free-standing (100) slab of polar orthorhombic (Pca21) ZrO2 with 6 cation layers, polar along c, 1×2 lateral cell, bare faces, La–F co-doping (1 La for Zr, 1 F for O) per 51 Å², at the outermost cation layer; LDA on r²SCAN+rVV10 geometries (remark: the same calculation in r2SCAN+rVV10 missed its lab check; the doped film is only metastable); segregation energy from the film's middle (negative if favorable) -1.920 eV per La
self-supporting (101)-cut sheet of tetragonal anatase (I41/amd) TiO2 made up of 6 layers of cations, 2×1 surface cell, unpassivated surfaces, 2 La_Ti and 1 V_O per 39 Å² supercell, dopants in the first (outermost) cation layer; PBEsol on r²SCAN+rVV10 geometries (remark: the same calculation in r2SCAN+rVV10 missed its lab check); segregation energy from the film's middle (negative if favorable) -0.125 eV per La